DFT results

Compound & Space group & Functional & Refractive index extrapolated to infinite wavelength & High-frequency dielectric constant & 589 nm refractive index & Optical birefringence (λ → ∞) & Birefringence at a wavelength of 589 nm & Abbe's number & measured \\
\hline
F$_4$GaK & Pnma, orthorhombic & r2SCAN shifted to the HSE06 gap & 1.41 & 1.99 & 1.42 & 0.008 & 0.009 & 100 & - \\
Bi$_2$O$_{11}$Sr$_6$ & P1, triclinic & r2SCAN shifted to the HSE06 gap & 1.93 & 3.74 & 2.00 & 0.024 & 0.033 & 19 & - \\
MgO$_5$Ti$_2$ & Cmc2$_1$, orthorhombic & r2SCAN shifted to the HSE06 gap & 2.11 & 4.46 & 2.18 & 0.065 & 0.068 & 23 & MgO5Ti2 (Cmcm): refractive index = 2.11 (at 589 nm, least principal value) \\
Pb3Zn3V2TeO14 & P321 & r2SCAN shifted to the HSE06 gap & 2.04 & 4.17 & 2.10 & 0.009 & 0.010 & 26 & Pb3Zn3V2TeO14 (cheremnykhite): refractive index = 1.997 (at 589 nm, greatest principal value) \\